First-principles data

| Formula | Symmetry | Case | Functional | Remark | Result |
|---|---|---|---|---|---|
| ZnCu3S4 | P-43m | - | LDA | - | density of states within about 0.4 eV of the Fermi level 0.641 states/eV per atom; highest zone-centre vibration of the computed cell 339.7 cm⁻¹ |
| Y3Sb2Te | - | (10-10) film, about 11 Å thick ({211} on the underlying cubic axes) | PBEsol | - | work function 3.77 eV |
| Sr2SnGe2 | P4/mbm | neutral V_Ge defect, supercell of 30 atoms | optB88-vdW | - | density of states within about 0.4 eV of the Fermi level 0.440 states/eV per atom |
| TlSe-type In0.5Ga0.5Se | - | neutral V_Ga defect, 32-atom simulation cell, with respect to the elemental phases | HSE06 | doubtful: it includes the strain energy of another functional's geometry | formation energy 3.77 eV |
| Rb2Li2PbO4 | C2/m | (010) surface, 5.1 Å film | r²SCAN | - | surface energy 1.08 J/m² |
| La2Ag3Cu2 | C2/m | - | HSE06 | - | density of states within about 0.4 eV of the Fermi level 0.500 states/eV per atom |
| Cr3Co | - | film with its surfaces parallel to the (001) planes, thickness ≈ 8 Å, indexed as {110} in the underlying cubic cell | PBEsol | doubtful | lattice constant a 5.590 Å; lattice constant b 7.983 Å; mean distance to the nearest neighbour 2.360 Å; height between the outermost atoms 5.973 Å |
| copper(I) tetracyanoborate (CuBC4N4) | P-43m | F_C defect, substitution level 1/16 | PBEsol | - | net spin moment of the cell 1 μB; largest spin moment on one atom 0.642 μB |
| ordered ZnSe0.25Te0.75 | Cm | - | PBEsol | - | lattice constant a 15.64 Å; lattice constant b 4.214 Å; lattice constant c 7.278 Å; density 5.657 g/cm³; mean distance to the nearest neighbour 2.540 Å; β of the conventional cell 117.7 ° |
| Zr3Ag | Pm-3n | Pd substituting for Ag, 25% Pd | LDA | - | density of states within about 0.4 eV of the Fermi level 1.117 states/eV per atom |
| ilmenite-type zinc metatitanate | - | Mo_Ti defect, substitution level 1/8 | vdW-DF-cx | - | net spin moment of the cell 2 μB; largest spin moment on one atom 1.335 μB |
| Pt3In | P63/mmc | - | PET-OMAD-S (machine-learned potential) | - | formation energy -0.33 eV per atom |
| MgLaRhSi2 | I-4m2 | Al_Si defect, substitution level 1/10 | PBEsol | - | density of states within about 0.4 eV of the Fermi level 0.563 states/eV per atom |
| GeSi2C2Sn | P63mc | neutral Sn_Si defect (3-fold site), supercell of 36 atoms | r²SCAN | - | mean outward shift of the defect site's first shell of neighbours 0.251 Å; largest shift of a host atom 0.251 Å |
| Heusler TiPd2Sn(110) slab | Fm-3m | 9.0 Å thick film | TM | doubtful: it includes the strain energy of another functional's geometry | surface energy 1.67 J/m² |
| Ba3PtAs4 | Immm | neutral Ba vacancy (8-fold site), 40-atom cell, from the pure elements | r²SCAN | doubtful | formation energy 3.53 eV |
| Na2InGaSe4 | I-4 | (100) surface, 6.7 Å film | BEEF-vdW | - | ionization energy 5.56 eV |
| RuCuCo2Al4 | I4/mmm | neutral Ru vacancy, 32-atom cell | PBEsol+DMFT | - | largest lasting moment of a d shell in the paramagnet 0.172 μB; largest instantaneous moment of a d shell 1.371 μB |
| As3Se4 | C2/m | - | r²SCAN+D3(BJ) | - | density of states within about 0.4 eV of the Fermi level 0.177 states/eV per atom |
| ordered K2.5Li0.5As | R-3m | - | MACE-MPA-0 (machine-learned potential) | - | elastic constant C44 4.35 GPa; highest zone-centre vibration of the computed cell 467.5 cm⁻¹; Poisson's ratio (Hill average) 0.294; longitudinal speed of sound in a polycrystal 3.349 km/s; transverse speed of sound in a polycrystal 1.810 km/s; elastic Debye temperature 187.2 K |
| LaYZn2In2(11-20) slab | P-3m1 | 4.6 Å thick film | r²SCAN+rVV10+SOC | doubtful: it includes the strain energy of another functional's geometry | surface energy 1.28 J/m² |
| Pd3AuSn(001) slab | C2/c | 9.2 Å thick film | r²SCAN | - | density of states within about 0.2 eV of the Fermi level 0.450 states/eV per atom |
| Ba3AlO | Pm-3m | - | LDA | - | calculated band gap 0.00 eV |
| L21 ZrAu2In | - | - | SCAN+rVV10 | - | density of states within about 0.4 eV of the Fermi level 0.316 states/eV per atom |